Computed values

Q: What does PBEsol give for a (001) slab of monoclinic nickel diphosphide (14.5-Å-thick slab)?
A: The E_surf is 1.8 J/m^2.

Q: What does PBE give for a (100) slab of intermetallic TaWMo (Fmm2) (4.7-Å-thick slab)?
A: The E_surf is 3.7 J/m^2.

Task: estimate the LDA result for the (100) surface of Fe2Ni3 (C2/m) (7.1 Å film) (remark: doubtful: it includes the strain energy of another functional's geometry).
Answer: E_surf 3.4 J/m^2

Q: What does PET-OMAD-S (machine-learned potential) give for a (11-20) slab of intermetallic LaY (R3m) (7.4-Å-thick slab)?
A: The E_surf is 0.8 J/m^2.